Computed values

At the r²SCAN+rVV10 on rev-vdW-DF2 geometries level, an ordered monolayer of the phosphonic acid C12H24F3O3P (R-PO(OH)2 → RPO3H* + H*, R = 12,12,12-trifluorododecyl, H* on a surface anion) on clean rutile TiO2(110) slab (surface density 3.49 molecules per nm², 2 in each cell) (remark: not checked against measurements; sensitive to the slab's thickness; protons moved, so the layer isn't quite the equation's product) shows a reaction energy per molecule (from the uncoated surface and the gas, negative if favourable) of -3.59 eV.
At the LAK on r²SCAN geometries level, a Ga atom (bonded to 4 O; 3.72 Å from the defect) at an O vacancy holding two H (charge 0; as two H on metals; the missing O was bonded to 1 Ga and 3 Zn; nearest metals Zn at 1.6 Å, Ga at 2.0 Å, Zn at 2.2 Å, Zn at 2.3 Å and Ga at 3.3 Å) in amorphous Ga-Zn oxide (Ga:Zn = 1:5) (remark: such values missed their lab check; a learned potential made the glass) shows a quadrupole coupling C_Q of ⁷¹Ga of -17.3 MHz.
According to DFT-r2SCAN, an O atom (bonded to 2 In and 2 Ga; 3.45 Å from the defect) at an O vacancy with one H 3.9 Å away (charge -1; as H on metal; the missing O was bonded to 1 In, 2 Ga and 1 Zn; the metals nearest to the vacant site are Ga at 1.8 Å, In at 2.0 Å, In at 2.2 Å, Zn at 2.5 Å and In at 3.2 Å) in amorphous In-Ga-Zn oxide (In:Ga:Zn = 1:2:1) (remark: not checked against measurements; a learned potential made the glass; the structure isn't a minimum in HSE06; metals trap two of the electrons, and in HSE06 such forms are almost never as stable as charge +1; without the cell's charged background, about 0.2 eV higher per unit of positive charge; with the core hole its sign may differ) has an initial-state O 1s binding-energy shift (relative to its element's mean in the defect-free film) of -0.03 eV and an initial-state O 1s binding-energy shift (relative to the same atom without the defect) of -0.03 eV.
At the binary-encounter-Bethe (BEB) theory on G0W0 levels//ωB97X-D3(BJ) level, gaseous GeMe(NH2) (name: amido(methyl)germanium) (remark: not checked against measurements) shows an electron-impact ionization rate coefficient (Maxwellian electrons, kT = 2 eV) of 5.2e-16 m³/s, an electron-impact ionization rate coefficient (Maxwellian electrons, kT = 3 eV) of 3.4e-15 m³/s, an electron-impact ionization rate coefficient (Maxwellian electrons, kT = 5 eV) of 1.8e-14 m³/s and an electron-impact ionization rate coefficient (Maxwellian electrons, kT = 10 eV) of 8.2e-14 m³/s.
At the r²SCAN+rVV10//rev-vdW-DF2 level, the elementary step CH3CH2OH* → CH3CH2O* + H* on Cl-covered Ru(0001) with 5.9 preadsorbed Cl atoms per nm² (supercell area of 1.02 nm²) (remark: not checked against measurements) shows a reaction energy (each species adsorbed separately) of -0.01 eV.
According to LAK on r²SCAN geometries, a Ga atom (bonded to 4 O; 3.47 Å from the defect) at interstitial H (charge -1; as a hydroxyl; nearest metals Ga at 2.4 Å, Zn at 2.4 Å, Ga at 2.5 Å, Ga at 2.5 Å and In at 2.8 Å) in amorphous 1:4:1 indium-gallium-zinc oxide (remark: such values missed their lab check; a learned potential made the glass; metals trap two of the electrons, and in HSE06 such forms are almost never as stable as charge +1) has a quadrupole coupling C_Q of ⁷¹Ga of -18.3 MHz.
According to RPBE on rescaled r²SCAN geometries, one He atom captured by the Os monovacancy in OsAl (space group Pm-3m) (helium with 8 Al and 6 Os in its coordination shell) (remark: not checked against measurements) has a binding energy of interstitial He to the vacancy (positive if they attract, without zero-point energy) of 3.38 eV and a binding energy of interstitial He to the vacancy (positive if they attract, with zero-point energy from r2SCAN) of 3.39 eV.
According to HSE06 ΔSCF on r²SCAN+rVV10 geometries, an N atom (in C8H26N4Zr; bonded to 2 C and Zr; one of 2 alike) of reacted Zr(NMe2)4 (turned into C8H26N4Zr (with H2 from the slab, on O)) on OH-terminated m-HfO2(001) (7.6 bridging OH nm⁻²) (surface coverage 0.95 nm⁻²) (remark: not checked against measurements; other products may be lower) has a core-level N 1s binding-energy shift (relative to N bonded to 2 C and Zr in gaseous Zr(NMe2)4) of 0.24 eV.